{"compound": "Hf2ZrSe4Te2", "space_group": "Cm", "method": "MS-B86bl", "density of states N(E) averaged over approximately E_F ± 0.2 eV [states/eV per atom]": 0.109}
{"compound": "Cs2CuTe2", "space_group": "C2/m", "system": "using the Cs2PdTe2 cell parameters", "method": "DFT-HSE06", "density of states N(E) averaged over approximately E_F ± 0.2 eV [states/eV per atom]": 0.284}
{"compound": "Hf4Ni3", "space_group": "P6/mmm", "system": "on the lattice of Ta4Ni3", "method": "r2SCAN+rVV10", "density of states N(E) averaged over approximately E_F ± 0.2 eV [states/eV per atom]": 0.597}
{"compound": "D019 V3Sn", "space_group": "P63/mmc", "system": "under biaxial strain of -1.5% in the (0001) plane, other dimensions fixed", "method": "MS2", "density of states N(E) averaged over approximately E_F ± 0.2 eV [states/eV per atom]": 1.116}
{"compound": "TiPt2Al", "space_group": "P4/mmm", "system": "biaxial ε_∥ = -3%, (001) plane", "method": "SCAN", "density of states N(E) averaged over approximately E_F ± 0.2 eV [states/eV per atom]": 0.451, "Fermi-surface average of v_F [10⁵ m/s]": 4.969, "mean in-plane stress σ_∥ (positive = tensile) [GPa]": -8.771}
{"compound": "V8Cr", "space_group": "I4/mmm", "system": "on the lattice of Ti8Cr", "method": "rVV10", "density of states N(E) averaged over approximately E_F ± 0.2 eV [states/eV per atom]": 2.121}
{"compound": "TaNb3Mo3Al", "space_group": "R3", "system": "+1.5% biaxial strain in the (11-20) plane, other dimensions held", "method": "DFT-r2SCAN", "density of states N(E) averaged over approximately E_F ± 0.2 eV [states/eV per atom]": 0.595, "energy relative to the unstrained structure [meV atom⁻¹]": 10.01, "mean in-plane stress σ_∥ (positive = tensile) [GPa]": 6.541}
{"compound": "Sc4RhCo2Hg", "space_group": "R-3m", "method": "DFT-HSE06", "density of states N(E) averaged over approximately E_F ± 0.2 eV [states/eV per atom]": 0.354, "spin polarisation of the electronic states near the Fermi level [%]": 17.66, "maximum spin magnetic moment on a single atom [μ_B]": 1.886}
{"compound": "Ti4N3SO", "space_group": "Cm", "method": "OFR2", "density of states N(E) averaged over approximately E_F ± 0.2 eV [states/eV per atom]": 0.403}
{"compound": "Ti5Au", "space_group": "P4/mmm", "method": "DFT-HSE06", "density of states N(E) averaged over approximately E_F ± 0.2 eV [states/eV per atom]": 0.720}
{"compound": "KOsOBr4", "space_group": "C2/m", "method": "MS-PBEl", "density of states N(E) averaged over approximately E_F ± 0.2 eV [states/eV per atom]": 0.944}
{"compound": "LiAg2", "space_group": "Fd-3m", "method": "DFT-HSE06", "density of states N(E) averaged over approximately E_F ± 0.2 eV [states/eV per atom]": 0.270}